Relaxed structures from a DFT study of Ni substituting for Cu at the Σ5 (310)[001] symmetric tilt grain boundary in fcc Cu; one Ni atom per 0.20 nm² of boundary, pulled along its normal at 0 K with the lateral lattice held, 40-site bicrystal 3.6 Å across at its narrowest with boundaries 12 Å apart

They can include metastable forms, forms that only their symmetry keeps from distorting, and reference structures, such as a clean host or a free molecule. Many lattices were held, and may come from another functional. Learned potentials proposed many of the starting structures, and made any amorphous part.

A periodic cell (38 Cu and 2 Ni atoms), relaxed in RPBE with the lattice held, which leaves a tensile stress of 13.4 GPa along z:
40
Lattice="3.6801 0 0 0 5.8187 0 0 0 27.3597" pbc="T T T"
Cu 2.752 4.803 0.69
Cu 0.913 3.057 1.353
Cu 2.753 1.318 1.963
Cu 0.913 5.41 2.551
Cu 2.753 3.664 3.257
Cu 0.914 1.921 3.913
Cu 2.753 0.185 4.56
Cu 0.914 4.274 5.2
Cu 2.754 2.54 5.868
Cu 0.914 0.797 6.503
Cu 2.754 4.875 7.186
Cu 0.915 3.155 7.828
Cu 2.755 1.423 8.447
Cu 0.915 5.468 9.087
Ni 2.756 3.746 9.754
Cu 0.915 2.043 10.318
Cu 2.755 0.268 10.943
Cu 0.915 4.366 11.584
Cu 2.755 2.623 12.263
Cu 2.755 5.007 13.59
Cu 0.915 1.028 14.368
Cu 2.755 2.773 15.033
Cu 0.915 4.511 15.645
Cu 2.755 0.419 16.228
Cu 0.916 2.164 16.936
Cu 2.755 3.907 17.593
Cu 0.915 5.645 18.24
Cu 2.755 1.555 18.88
Cu 0.916 3.29 19.546
Cu 2.756 5.032 20.182
Cu 0.916 0.954 20.865
Cu 2.756 2.674 21.507
Cu 0.915 4.405 22.127
Cu 2.756 0.36 22.766
Ni 0.915 2.082 23.432
Cu 2.755 3.784 23.998
Cu 0.915 5.559 24.622
Cu 2.755 1.461 25.264
Cu 0.916 3.204 25.942
Cu 0.913 0.823 27.269
